Relaxed structures from a DFT study of S on C's site at the 30° Shockley partial in C (Fd-3m)

They can include metastable forms and reference structures, such as a clean host or a free molecule. Learned potentials proposed many of the starting structures, and made any amorphous part.

The defect in the dipole's cell (C575S), relaxed in r2SCAN:
576
Lattice="13.4648 -12.3769 0.6472 12.7765 12.3769 -0.4994 0 0 10.0687" pbc="T T T"
C 7.856 5.92 -0.176
C 10.81 3.853 -0.056
C 16.612 4.386 -0.077
C 12.254 5.91 -0.053
C 16.605 5.919 -0.087
C 9.328 6.431 -0.109
C 18.047 6.448 -0.135
C 9.342 7.982 -0.091
C 9.4 1.784 -0.023
C 13.768 1.8 0.011
C 10.845 2.311 -0.017
C 15.2 2.321 -0.014
C 15.173 3.862 -0.044
C 12.264 4.369 -0.044
C 13.708 6.423 -0.049
C 13.718 7.963 -0.034
C 10.818 8.486 -0.041
C 15.168 8.474 -0.043
C 10.859 10.029 0.009
C 15.193 10.012 -0.007
C 12.332 10.545 0.034
C 8.116 -0.29 0.133
C 12.395 -0.262 0.085
C 9.507 0.238 0.076
C 13.827 0.255 0.065
C 8.142 -1.851 0.205
C 18.383 -4.359 0.307
C 6.735 -3.936 0.31
C 6.734 -2.451 0.302
C 5.276 -4.418 0.371
C 19.858 -3.829 0.376
C 19.866 -2.258 0.357
C 3.851 -1.855 0.468
C 21.401 -1.788 0.593
C 3.886 -0.278 0.56
C 2.506 0.252 0.624
C 2.631 1.817 0.742
C 21.568 -0.251 0.81
C 25.882 -0.265 0.766
C 24.462 0.26 0.8
C 20.353 1.753 0.839
C 4.131 2.319 0.804
C 20.271 0.373 0.939
C 21.713 2.356 0.93
C 4.162 3.865 0.864
C 21.68 3.897 0.988
C 5.644 4.361 0.978
C 7.121 6.448 1.046
C 8.606 3.845 1.139
C 18.769 4.451 1.089
C 18.771 5.959 1.096
C 6.026 -0.434 1.201
C 7.182 1.747 1.155
C 15.93 1.809 1.245
C 8.637 2.296 1.187
C 17.351 2.337 1.194
C 12.998 3.855 1.225
C 17.34 3.885 1.173
C 10.068 4.366 1.179
C 14.444 4.372 1.215
C 10.061 5.914 1.169
C 14.434 5.91 1.206
C 11.525 6.425 1.2
C 15.88 6.427 1.185
C 11.538 7.969 1.218
C 15.886 7.959 1.195
C 13.001 8.48 1.235
C 14.574 -0.259 1.334
C 18.958 -0.214 1.271
C 11.656 0.251 1.334
C 16.005 0.261 1.305
C 11.59 1.795 1.267
C 13.031 2.313 1.259
C 13.037 10.023 1.278
C 14.494 10.539 1.279
C 11.754 -10.549 1.381
C 13.209 -10.03 1.386
C 13.24 -8.487 1.428
C 14.703 -7.974 1.446
C 13.234 -3.861 1.44
C 13.199 -2.319 1.407
C 10.287 -1.815 1.417
C 14.641 -1.802 1.399
C 10.226 -0.271 1.361
C 7.346 0.205 1.351
C 10.35 -7.966 1.465
C 10.353 -6.43 1.477
C 14.713 -6.43 1.464
C 11.801 -5.915 1.459
C 16.178 -5.918 1.496
C 11.788 -4.376 1.45
C 16.169 -4.369 1.485
C 8.887 -3.88 1.494
C 17.634 -3.846 1.524
C 8.861 -2.343 1.464
C 17.606 -2.296 1.475
C 6.008 -1.906 1.55
C 19.073 -1.747 1.504
C 19.118 -6.449 1.62
C 7.455 -5.928 1.555
C 7.45 -4.41 1.554
C 20.596 -4.362 1.688
C 4.554 -3.909 1.656
C 4.571 -2.388 1.671
C 22.08 -3.869 1.802
C 4.738 0.216 1.794
C 22.114 -2.325 1.861
C 23.614 -1.823 1.925
C 1.787 -0.27 1.863
C 0.37 0.257 1.899
C 23.728 -0.261 2.049
C 22.323 0.262 2.094
C 4.866 1.768 2.059
C 22.374 1.821 2.184
C 6.385 2.249 2.303
C 6.385 3.826 2.286
C 19.483 4.065 2.348
C 20.971 4.437 2.286
C 7.856 5.921 2.342
S 19.543 2.398 2.378
C 7.857 4.357 2.357
C 16.613 4.387 2.443
C 16.605 5.921 2.432
C 9.327 6.432 2.409
C 18.049 6.446 2.389
C 9.34 7.984 2.428
C 18.16 0.248 2.545
C 9.392 1.783 2.497
C 13.771 1.799 2.53
C 17.983 1.788 2.491
C 10.842 2.308 2.502
C 15.204 2.321 2.509
C 10.809 3.852 2.461
C 15.174 3.861 2.475
C 12.263 4.368 2.474
C 12.254 5.91 2.464
C 13.709 6.424 2.468
C 13.72 7.964 2.483
C 10.816 8.487 2.478
C 15.173 8.476 2.473
C 10.856 10.029 2.529
C 15.206 10.017 2.508
C 13.916 -10.551 2.63
C 12.403 -0.262 2.601
C 16.739 -0.259 2.583
C 9.467 0.241 2.607
C 13.834 0.255 2.582
C 12.328 10.545 2.553
C 11.041 -10.027 2.669
C 15.388 -10.035 2.655
C 11.064 -8.486 2.706
C 15.425 -8.492 2.705
C 12.518 -7.971 2.697
C 12.526 -6.43 2.713
C 9.631 -5.915 2.75
C 13.981 -5.916 2.717
C 9.618 -4.384 2.741
C 13.97 -4.375 2.709
C 11.057 -3.865 2.709
C 15.424 -3.859 2.721
C 11.025 -2.325 2.677
C 15.387 -2.319 2.682
C 8.119 -1.833 2.727
C 12.46 -1.806 2.654
C 16.835 -1.796 2.687
C 8.024 -0.299 2.661
C 16.899 -7.987 2.755
C 8.19 -6.425 2.791
C 16.911 -6.435 2.774
C 18.383 -5.922 2.841
C 18.381 -4.359 2.825
C 6.715 -3.894 2.832
C 6.701 -2.35 2.823
C 5.273 -4.41 2.892
C 19.856 -3.828 2.896
C 19.859 -2.256 2.879
C 3.886 -1.855 2.982
C 21.388 -1.779 3.113
C 3.991 -0.298 3.064
C 2.554 0.247 3.122
C 25.875 -0.264 3.288
C 21.543 -0.235 3.337
C 24.456 0.261 3.326
C 2.642 1.812 3.253
C 4.136 2.311 3.316
C 4.165 3.862 3.377
C 21.699 2.366 3.527
C 21.677 3.902 3.528
C 5.645 4.36 3.493
C 18.77 5.957 3.64
C 7.12 6.448 3.563
C 20.257 0.39 3.659
C 7.16 1.74 3.682
C 8.63 2.29 3.707
C 8.602 3.841 3.657
C 12.999 3.855 3.742
C 17.336 3.884 3.698
C 10.067 4.364 3.697
C 14.443 4.372 3.733
C 18.768 4.448 3.656
C 10.06 5.913 3.686
C 14.433 5.909 3.723
C 11.525 6.424 3.717
C 15.879 6.426 3.704
C 11.539 7.968 3.735
C 15.885 7.957 3.714
C 18.942 -0.219 3.835
C 11.659 0.251 3.843
C 16.002 0.259 3.835
C 11.591 1.795 3.782
C 15.924 1.807 3.786
C 20.32 1.785 3.787
C 13.031 2.313 3.776
C 17.338 2.337 3.757
C 13.002 8.48 3.751
C 13.04 10.022 3.792
C 14.498 10.539 3.792
C 11.749 -10.548 3.903
C 13.207 -10.029 3.903
C 13.238 -8.486 3.946
C 13.198 -2.32 3.925
C 10.289 -1.815 3.929
C 14.64 -1.803 3.918
C 10.233 -0.27 3.868
C 14.572 -0.26 3.857
C 7.27 0.203 3.936
C 10.349 -7.966 3.986
C 14.702 -7.974 3.963
C 10.352 -6.43 3.997
C 14.712 -6.43 3.982
C 11.8 -5.916 3.977
C 16.177 -5.918 4.013
C 11.787 -4.377 3.968
C 16.168 -4.371 4.003
C 8.887 -3.88 4.006
C 13.233 -3.861 3.958
C 17.632 -3.848 4.043
C 8.863 -2.343 3.975
C 17.601 -2.3 3.996
C 19.066 -1.752 4.032
C 19.118 -6.45 4.136
C 7.455 -5.929 4.071
C 7.45 -4.412 4.063
C 20.594 -4.36 4.206
C 4.55 -3.913 4.18
C 4.561 -2.395 4.208
C 5.983 -1.903 4.16
C 22.077 -3.865 4.321
C 22.106 -2.313 4.381
C 23.61 -1.819 4.445
C 1.799 -0.271 4.369
C 4.66 0.222 4.377
C 0.38 0.257 4.405
C 5.971 -0.431 4.524
C 23.721 -0.259 4.578
C 22.303 0.275 4.636
C 4.845 1.777 4.587
C 22.395 1.84 4.732
C 6.378 2.261 4.824
C 6.381 3.829 4.804
C 20.957 4.418 4.813
C 19.517 2.379 4.945
C 19.511 3.913 4.882
C 7.857 4.357 4.874
C 7.856 5.92 4.858
C 9.328 6.431 4.925
C 18.047 6.447 4.912
C 9.341 7.983 4.943
C 9.4 1.784 5.011
C 13.766 1.799 5.05
C 18.101 1.826 5
C 10.845 2.31 5.018
C 15.196 2.32 5.032
C 10.81 3.852 4.978
C 15.172 3.861 4.993
C 12.264 4.368 4.991
C 16.611 4.387 4.964
C 12.254 5.909 4.981
C 16.604 5.919 4.951
C 13.708 6.423 4.986
C 13.718 7.962 5
C 10.818 8.486 4.993
C 15.168 8.474 4.991
C 10.86 10.028 5.043
C 15.194 10.012 5.027
C 13.921 -10.551 5.143
C 12.395 -0.263 5.119
C 16.748 -0.247 5.11
C 9.507 0.238 5.11
C 13.827 0.255 5.101
C 18.173 0.28 5.071
C 12.335 10.544 5.067
C 11.055 -10.023 5.196
C 15.392 -10.036 5.168
C 11.069 -8.481 5.226
C 15.426 -8.493 5.22
C 12.521 -7.968 5.215
C 12.528 -6.428 5.231
C 13.982 -5.915 5.235
C 13.97 -4.374 5.227
C 11.054 -3.865 5.227
C 15.424 -3.858 5.239
C 11.021 -2.325 5.195
C 15.388 -2.316 5.2
C 8.142 -1.852 5.24
C 12.456 -1.806 5.172
C 16.836 -1.791 5.208
C 8.116 -0.29 5.167
C 16.901 -7.989 5.27
C 8.18 -6.433 5.312
C 16.912 -6.436 5.29
C 9.626 -5.918 5.269
C 9.614 -4.385 5.259
C 18.38 -4.36 5.343
C 6.734 -3.937 5.347
C 6.734 -2.451 5.337
C 18.382 -5.924 5.358
C 5.276 -4.418 5.411
C 19.855 -3.829 5.415
C 19.852 -2.254 5.399
C 3.852 -1.856 5.502
C 21.378 -1.769 5.639
C 3.887 -0.279 5.593
C 2.508 0.252 5.657
C 25.891 -0.265 5.799
C 24.478 0.261 5.836
C 2.633 1.817 5.775
C 4.131 2.319 5.838
C 21.521 -0.217 5.903
C 4.162 3.865 5.898
C 21.677 2.385 6.032
C 21.685 3.91 6.043
C 5.644 4.361 6.012
C 18.776 5.943 6.145
C 7.121 6.447 6.079
C 6.026 -0.434 6.236
C 7.182 1.747 6.189
C 20.229 1.91 6.176
C 8.637 2.296 6.221
C 17.362 2.343 6.249
C 8.606 3.844 6.173
C 17.343 3.883 6.21
C 10.068 4.366 6.213
C 18.779 4.427 6.151
C 10.061 5.913 6.202
C 14.433 5.91 6.24
C 11.525 6.424 6.234
C 15.88 6.427 6.221
C 15.886 7.959 6.23
C 15.993 0.264 6.348
C 11.588 1.795 6.302
C 15.937 1.81 6.291
C 13.029 2.313 6.295
C 12.998 3.855 6.26
C 14.443 4.372 6.251
C 11.539 7.967 6.252
C 13.002 8.479 6.269
C 13.04 10.022 6.311
C 14.496 10.538 6.313
C 11.765 -10.545 6.42
C 13.216 -10.029 6.421
C 13.198 -2.319 6.442
C 14.639 -1.802 6.435
C 10.225 -0.271 6.394
C 14.568 -0.257 6.371
C 18.889 -0.21 6.357
C 7.346 0.205 6.385
C 11.655 0.251 6.368
C 13.243 -8.485 6.463
C 10.353 -7.96 6.503
C 14.704 -7.974 6.48
C 10.354 -6.427 6.513
C 14.713 -6.43 6.499
C 11.801 -5.913 6.493
C 16.177 -5.918 6.531
C 11.788 -4.376 6.485
C 16.167 -4.371 6.521
C 8.886 -3.881 6.529
C 13.233 -3.86 6.475
C 8.86 -2.344 6.498
C 17.597 -2.301 6.515
C 10.287 -1.815 6.452
C 19.056 -1.752 6.549
C 20.218 0.432 6.487
C 7.454 -5.931 6.595
C 7.449 -4.412 6.59
C 17.631 -3.849 6.561
C 6.008 -1.905 6.584
C 19.118 -6.45 6.654
C 20.596 -4.364 6.722
C 4.554 -3.908 6.692
C 4.572 -2.387 6.707
C 22.081 -3.869 6.834
C 4.739 0.216 6.828
C 22.114 -2.323 6.892
C 1.792 -0.27 6.897
C 0.379 0.257 6.932
C 23.619 -1.823 6.955
C 23.752 -0.259 7.072
C 22.365 0.27 7.135
C 4.866 1.768 7.093
C 22.399 1.851 7.228
C 6.385 2.249 7.338
C 6.385 3.825 7.321
C 20.96 4.426 7.324
C 19.504 2.455 7.397
C 19.5 3.945 7.388
C 7.858 4.356 7.391
C 7.857 5.919 7.375
C 9.328 6.43 7.442
C 18.052 6.442 7.423
C 9.391 1.783 7.531
C 18.091 1.849 7.499
C 10.841 2.308 7.536
C 15.204 2.321 7.543
C 10.808 3.852 7.496
C 15.176 3.862 7.509
C 12.263 4.368 7.508
C 16.615 4.386 7.477
C 12.254 5.91 7.498
C 16.606 5.919 7.466
C 13.708 6.424 7.503
C 9.342 7.981 7.46
C 13.72 7.964 7.517
C 10.819 8.485 7.51
C 15.173 8.476 7.508
C 15.207 10.017 7.542
C 12.4 -0.261 7.636
C 16.722 -0.243 7.625
C 9.467 0.241 7.641
C 13.829 0.256 7.617
C 18.119 0.284 7.571
C 13.77 1.8 7.564
C 10.861 10.027 7.559
C 12.333 10.544 7.585
C 13.925 -10.55 7.663
C 11.059 -10.018 7.703
C 15.392 -10.034 7.688
C 11.075 -8.477 7.74
C 15.427 -8.491 7.739
C 12.524 -7.966 7.731
C 12.53 -6.427 7.747
C 13.97 -4.373 7.744
C 11.056 -3.865 7.744
C 11.024 -2.325 7.712
C 15.386 -2.316 7.718
C 12.458 -1.806 7.689
C 16.832 -1.789 7.725
C 8.024 -0.299 7.695
C 16.901 -7.987 7.789
C 8.184 -6.434 7.827
C 16.912 -6.435 7.808
C 9.629 -5.917 7.785
C 13.983 -5.914 7.752
C 9.617 -4.386 7.775
C 15.424 -3.858 7.756
C 8.119 -1.833 7.761
C 18.383 -5.923 7.875
C 5.274 -4.412 7.926
C 18.382 -4.36 7.86
C 6.715 -3.894 7.867
C 19.859 -3.832 7.929
C 6.701 -2.35 7.858
C 19.862 -2.263 7.91
C 3.886 -1.854 8.017
C 21.403 -1.782 8.143
C 3.992 -0.298 8.099
C 2.555 0.248 8.157
C 20.27 0.429 8.228
C 25.885 -0.265 8.319
C 2.644 1.812 8.288
C 21.596 -0.227 8.352
C 24.475 0.261 8.352
C 4.136 2.311 8.351
C 4.165 3.862 8.412
C 21.69 2.391 8.514
C 21.691 3.914 8.548
C 5.645 4.359 8.528
C 20.256 1.909 8.552
C 7.122 6.447 8.597
C 7.16 1.74 8.716
C 8.63 2.29 8.741
C 8.602 3.841 8.692
C 17.344 3.883 8.727
C 10.067 4.364 8.731
C 18.78 4.427 8.666
C 10.06 5.912 8.72
C 18.777 5.943 8.661
C 15.879 6.425 8.737
C 15.885 7.957 8.748
C 18.96 -0.204 8.798
C 11.59 1.796 8.817
C 15.938 1.811 8.805
C 13.03 2.314 8.81
C 17.365 2.343 8.759
C 12.998 3.855 8.776
C 14.443 4.372 8.766
C 14.433 5.91 8.757
C 11.525 6.424 8.751
C 11.539 7.968 8.769
C 13.002 8.48 8.786
C 13.04 10.022 8.826
C 14.497 10.539 8.827
C 11.767 -10.545 8.931
C 13.217 -10.028 8.935
C 10.232 -0.27 8.902
C 14.567 -0.257 8.891
C 11.658 0.251 8.877
C 15.991 0.264 8.865
C 13.244 -8.484 8.98
C 10.356 -7.957 9.017
C 14.705 -7.972 8.998
C 10.356 -6.426 9.029
C 14.714 -6.428 9.016
C 11.802 -5.912 9.011
C 16.178 -5.916 9.048
C 11.788 -4.375 9.002
C 16.17 -4.368 9.037
C 8.887 -3.881 9.04
C 13.234 -3.86 8.993
C 8.862 -2.344 9.009
C 13.198 -2.319 8.96
C 17.606 -2.293 9.027
C 10.288 -1.815 8.963
C 14.639 -1.801 8.953
C 7.27 0.203 8.97
C 7.455 -5.931 9.101
C 7.45 -4.413 9.096
C 17.636 -3.844 9.077
C 19.079 -1.741 9.053
C 19.119 -6.45 9.171
C 20.597 -4.364 9.239
C 4.55 -3.912 9.212
C 4.561 -2.394 9.242
C 5.983 -1.902 9.194
C 22.081 -3.871 9.351
C 22.118 -2.326 9.409
C 1.798 -0.271 9.405
C 4.66 0.222 9.412
C 0.38 0.257 9.44
C 23.616 -1.824 9.472
C 5.97 -0.43 9.559
C 23.729 -0.26 9.587
C 22.321 0.269 9.635
C 4.845 1.777 9.622
C 22.406 1.837 9.716
C 6.381 3.829 9.839
C 20.961 4.419 9.833
C 6.378 2.261 9.858
C 19.526 2.382 9.855
C 19.516 3.914 9.889
C 7.857 4.357 9.909
C 18.112 1.828 10.001
C 16.752 -0.243 10.124
C 18.185 0.285 10.065
C 13.922 -10.551 10.178
C 11.061 -10.025 10.208
C 15.392 -10.036 10.204
C 12.523 -7.968 10.249
C 11.022 -2.325 10.229
C 15.391 -2.314 10.233
C 12.457 -1.806 10.207
C 16.841 -1.786 10.237
C 11.072 -8.482 10.254
C 15.427 -8.492 10.255
C 16.901 -7.988 10.305
C 8.182 -6.432 10.341
C 12.529 -6.428 10.264
C 16.912 -6.435 10.325
C 9.627 -5.918 10.301
C 13.983 -5.914 10.269
C 9.615 -4.385 10.292
C 13.971 -4.373 10.261
C 11.055 -3.865 10.261
C 15.426 -3.856 10.273
C 18.383 -5.923 10.392
